monoclinic Cu2GeS3 by HSE06 hybrid DFT -> V/N 18.6 Å3/atom
B2 ScRh in Pm-3m by r2SCAN meta-GGA -> electrical resistivity due to phonon scattering at room temperature in the direction of highest conductivity, calculated with r²SCAN 3.64 μΩ-cm, ρ_max/ρ_min over crystal directions in r2SCAN 1, r2SCAN electron-phonon resistivity at 77 K in the Ziman approximation 0.52 μΩ-cm, phonon-limited (1/ρ)(dρ/dT) at room temperature from r2SCAN 0.37 % per K, electron momentum relaxation time at room temperature (Drude model) 65.6 fs, plasma energy ħω_p (r2SCAN) 4.53 eV
MgZnTe2 in #115 by r2SCAN+rVV10 -> theoretical direct gap E_g^dir 2.11 eV
SmCrO3 in Pnma by r2SCAN, averaged at 300 K -> ⟨m_h*⟩ 4.38 m₀